DFT results

We ran r2SCAN on CoTiVS₄ (Cm, no. 8) and found that its net magnetic moment μ is 0.00 μB/atom.